Computed values

At the RPBE//rev-vdW-DF2 level, the reaction SiH4* + Cl* → SiH3* + HCl* on Si-terminated NiSi2(111) (remark: not checked against measurements) shows an energy of reaction with all species adsorbed separately of 0.64 eV.
According to PBEsol + Boltzmann transport with a constant mean free path, Pd3Ca2Ge (R-3m, rhombohedral) (r2SCAN structure) (remark: not checked against measurements) has a Δρ⊥/ρ0 (orbital, averaged over three axes, Bλ = 100 T·nm) of 2.3 %, a Δρ⊥/ρ0 (orbital, averaged over three axes, Bλ = 1000 T·nm) of 61 %, a longitudinal Lorentz-force magnetoresistance Δρ/ρ0 (three-axis mean, B × mean free path = 100 T nm) of 1.3 % and a longitudinal Lorentz-force magnetoresistance Δρ/ρ0 (three-axis mean, B × mean free path = 1000 T nm) of 27 %.
According to ωB97M-V//ωB97X-D3(BJ), gaseous SnMe3(SiH3) (name: trimethyl(silyl)tin) has an E(cation//cation) − E(cation//neutral) of -0.85 eV.
At the r2SCAN on r2SCAN+rVV10 geometries level, an S atom (in CH3S; bonded to C, and to 3 W of the surface) of reacted MeSH (split into CH3S (on W) and H (on W)) on clean W(110) surface (coverage 0.88 per nm²) (remark: other products may be lower) shows a Bader charge on S in the ground state of -0.69 e, a Bader charge on core-ionised S, counting the hole's positive charge of -0.59 e and an adsorbate Bader electron gain in the core-hole state (overstates charge transfer) of 0.78.
At the r2SCAN+rVV10 level, the reaction H* + H* → H2(g) (recombinative desorption) at the two atoms of one dimer (Ge-H and Ge-H) on H-covered Ge(001)-2×1, strained by −3.0% in its plane (2.41 nm² cell) (remark: not checked against measurements) shows a reaction energy ΔEr to the isolated products of 1.39 eV, a reaction energy with products still adsorbed of 1.33 eV and a desorption energy of the gas-phase product of 0.06 eV.
According to harmonic transition-state theory on RPBE//rev-vdW-DF2, the reaction Ru(chd)(CO)* → Ru(chd)* + CO* on Al-terminated RuAl(100) (chd: 1,3-cyclohexadiene) (remark: the saddle has no imaginary mode on a rigid slab) has a log10 of the forward rate coefficient in s⁻¹ at 200 °C of -6.0, a log10 of the forward rate coefficient in s⁻¹ at 300 °C of -2.8, a log10 of the forward rate coefficient in s⁻¹ at 400 °C of -0.6 and a common logarithm of the rate constant of the back reaction in s⁻¹ per site, at 300 °C and unit coverages of 4.1.
At the r2SCAN+rVV10 level, the polar Pca2₁ phase of Hf0.5Zr0.5O2 with 6.25 cat.% Ce ((001) film at +1% biaxial strain, one quasi-random Hf15Zr15Ce2O64 cell, uniform polarization reversal with oxygen crossing the cation planes, through Pbcm) (remark: not checked against measurements) shows a switching barrier Eb of 150.3 meV per formula unit, an energy of the polarization-reversed state with respect to the starting state, for a fixed dopant arrangement of 0.1 meV per formula unit and a c-axis spontaneous polarization, half the polarization change on switching of 69.8 μC/cm2.
According to PBEsol ΔSCF on r2SCAN+rVV10 geometries, a C atom (in a molecule with no bond to the surface; bonded to 3 H and C) of intact adsorbed BuSH on non-crystalline SiO2 carrying 4.1 OH per nm² of surface (coverage 0.69 per nm²) (remark: not checked against measurements; one small patch, and a learned potential made the glass; the surface is metastable, as it has a lower form) has a core-level C 1s binding-energy shift (relative to C bonded to 3 H and C in gaseous BuSH) of -1.19 eV.
According to harmonic transition-state theory on r2SCAN+rVV10//rev-vdW-DF2, the elementary step Ta(N(CH3)2)(NH2)* → Ta(NH2)* + N(CH3)2* over ε-TaN(10-11) with N termination (remark: the same calculation in rev-vdW-DF2 missed its lab check on barriers) has a log10 of the forward rate coefficient in s⁻¹ at 200 °C of 1.5, a log10 of the forward rate coefficient in s⁻¹ at 300 °C of 3.5, a log10 of the forward rate coefficient in s⁻¹ at 400 °C of 4.9 and a common logarithm of the rate constant of the back reaction in s⁻¹ per site, at 300 °C and unit coverages of 4.5.
According to HSE06 ΔSCF on r2SCAN geometries, a N–vacancy defect pair (N_C–V_C) in 4H-SiC (P63mc, hexagonal) (4H polytype, charge +1, on the C site with 4 Si at 1.89 Å and the C site with 4 Si at 1.88 to 1.90 Å, atom: Si with 2 C at 1.86 to 1.97 Å and 1 N at 1.90 Å, 1.8 Å from the defect) (remark: such values missed their lab check; the frozen core may make Si's shifts 10 to 20% too large) has a Si 2p core-level shift relative to the same site in the perfect crystal of 0.57 eV and a Si 2p binding energy minus its site-averaged value in the defect-free lattice of 0.55 eV.
According to r2SCAN, N on the B site (N_B) in BN (F-43m, cubic) (in its lowest form at each charge) (remark: not checked against measurements) has a defect relaxation volume in charge state +2 at EF = E_VBM of 0.3 Å^3, an Ω_rel for q = +2 with EF at the conduction-band minimum of 1.3 Å^3, a strain derivative of the defect formation energy, dE_f/dε, for biaxial tension in the (001) plane, q = +2, EF at the VBM of -11 meV/% and a slope of defect formation energy vs. tensile strain, uniaxial stress along [110], charge +2, Fermi level at the valence band edge of -5 meV/%.
According to PBEsol (partly with r2SCAN force constants) + T-matrix and Boltzmann transport, As incorporated on the Zn sublattice (As_Zn) in wurtzite ZnO (P63mc, hexagonal) (charge +1, no free-carrier scattering, 1e20 defects/cm³, averaged over directions) (remark: the same calculation in r2SCAN missed its lab check on dopants that give free carriers; the defect's scattering is probably a little low; rough, as an atom is too loosely held to be harmonic; rough, as it relaxed to another structure than r2SCAN's; that move may be an artifact of one k-point) has a lattice thermal conductivity at 300 K with a boundary scattering length of 20 nm of 7.89 W/(m·K), a lattice thermal conductivity at 300 K with a boundary scattering length of 100 nm of 12.3 W/(m·K) and a lattice thermal conductivity at 300 K with a boundary scattering length of 1000 nm of 15.3 W/(m·K).
According to r2SCAN on r2SCAN+rVV10 geometries, a surface N atom (bonded to 2 Si, and to Mg of the adsorbate; 1.5 Å below the adsorbate-free surface's top heavy atom) beside the adsorbed product of the step N-H* + MgCp2 → N-Mg(C5H5)* + CpH on β-Si3N4 (0001) with surface densities of 6.0 nm⁻² for NH2 and 6.0 nm⁻² for NH (coverage 0.67 per nm²) (remark: the product may have lower forms) has a Bader charge on N in the ground state of -2.29 e and a Bader charge on core-ionised N, counting the hole's positive charge of -1.69 e.
At the LDA level, titanium on the Al sublattice at the Σ5 (210)[001] symmetric tilt grain boundary in L1₂-ordered Al3Sc (0.89 solute atoms per nm²) (remark: the functionals differ on the solute's moment) shows a Ti impurity moment of 0.00 Bohr magnetons.
According to r2SCAN, oxygen impurity at the (10-11)[1-210] symmetric tilt boundary in hexagonal close-packed titanium (one solute atom per 0.78 nm²) (remark: this method missed its lab check) has a min E_seg vs. interstitial solute in bulk Ti (E_seg < 0: segregation favored) of -0.05 eV.
According to r2SCAN, an O atom (bonded to 2 In and 2 Zn; 3.36 Å from the defect) at an O vacancy (charge +2; the missing O was bonded to 1 Ga and 2 Zn; nearest metals Zn at 2.4 Å, Zn at 2.5 Å, Ga at 3.0 Å, Zn at 3.6 Å and Zn at 3.6 Å) in amorphous oxide with a metal composition of In:Ga:Zn = 1:1:2 (remark: such values missed their lab check; a learned potential made the glass) has a ¹⁷O C_Q of 2.20 MHz and a ηQ of 0.35.
According to RPBE//rev-vdW-DF2, an adlayer of CO on Co/Si-terminated CoSi(100) (1.17 nm² cell) (remark: not checked against measurements) has a mean adsorption energy per adsorbate at 0.9 per nm² (negative values mean binding) of -1.72 eV, a mean adsorption energy per adsorbate at 3.4 per nm² (negative values mean binding) of -1.72 eV, a mean adsorption energy per adsorbate at 5.1 per nm² (negative values mean binding) of -1.71 eV, a mean adsorption energy per adsorbate at 6.0 per nm² (negative values mean binding) of -1.47 eV, a mean adsorption energy per adsorbate at 8.5 per nm² (negative values mean binding) of -1.00 eV and a mean adsorption energy per adsorbate at 10.2 per nm² (negative values mean binding) of -0.79 eV.
According to B2GP-PLYP-D3(BJ)//ωB97X-D3(BJ), the dissociative attachment of a free electron to HfClBr3 (gas phase, products HfClBr2⁻ and Br) (remark: not checked against measurements) has a 0 K thermochemical limit for the reaction of 3.27 eV.
According to r2SCAN + T-matrix and Boltzmann transport, interstitial Mg (Mg_i) in zinc-blende GaP (charge +2, no free-carrier scattering, 1e20 defects/cm³) (remark: this method missed its lab check on dopants that give free carriers; the defect's scattering is probably a little low) has a lattice thermal conductivity reduction at 300 K of 43 % and a Δ(1/κ) at 300 K of 7.2 m K/kW.
According to B2GP-PLYP-D3(BJ)//ωB97X-D3(BJ), gaseous SiF(NH3) (name: amminefluorosilicon) (remark: not checked against measurements) has an ionisation energy (vertical) of 6.04 eV, an AIE of 5.91 eV, an adiabatic electron affinity (anion is a weakly bound complex of fragments) of 0.25 eV and a negative-ion vertical detachment energy (ion made up of loosely held fragments) of 1.11 eV.
At the B3LYP-D4/C-PCM level, the first intermediate of Al–O bond scission in AlF2(H2O)-OAl(OH)2(H2O) (Al2O3 cluster model) by aqueous HF2⁻ (3 further explicit waters, etchant at 1 mol/L, a path on which the metal first binds the new group; at this point: with the bond whole and a new group other than water on the metal) shows a r(Al–O_leaving) of 1.951 Å.
According to RPBE//r2SCAN+rVV10, the reaction O-Hf(NMe2)3* + H2O → O-Hf(NMe2)2(OH)* + HNMe2 (co-reactant's ligand exchange; following O-H* + Hf(NMe2)4 → O-Hf(NMe2)3* + HNMe2; the grafted Hf is bonded to one O and two OH of the surface) on La2O3 (0001) (hexagonal, hydroxylated, 10.0 OH/nm²) (1.20 nm² cell) (remark: not checked against measurements) has a binding energy before reaction (negative if bound) of -0.33 eV, an energy of reaction between isolated reactants and isolated products of -1.12 eV, a reaction energy ΔE, separated reactants → adsorbed products (before desorption) of 0.00 eV and a desorption energy of the gas-phase product of -1.12 eV.
According to scalar-relativistic MP2, a two-atom system of uncharged V and As in free space (lowest electronic state found, relative to the separate atoms) (remark: not checked against measurements) has an interaction energy at a separation of 0.25 Å of 8148.0 eV, an interaction energy at a separation of 0.3 Å of 5298.6 eV, an interaction energy at a separation of 0.35 Å of 3651.2 eV, an interaction energy at a separation of 0.4 Å of 2561.9 eV, an interaction energy at a separation of 0.45 Å of 1776.8 eV and an interaction energy at a separation of 0.5 Å of 1264.7 eV.
At the HSE06 level, V_Si near the SiO2/Si0.75Ge0.25(001) interface (Si0.75Ge0.25 pseudomorphic to Si) (3.3 Å into the Si0.75Ge0.25 from interface 2, at a site bonded to 1 Ge + 3 Si) (remark: one site in one model; one charge is only metastable; the defect moves or rebonds away from this site; a nearby site is lower; a lower state of another sort isn't counted; this method missed its lab check; includes rebonding) shows a defect level above the Si0.75Ge0.25 VBM for a change of charge from 0 to -1 with atoms frozen in the initial-state geometry of 0.89 eV, a defect level above the Si0.75Ge0.25 VBM for a change of charge from -1 to 0 with atoms frozen in the initial-state geometry of 0.73 eV and a mass-weighted displacement ΔQ between charge states 0 and -1 of 13.8 amu^½ Å.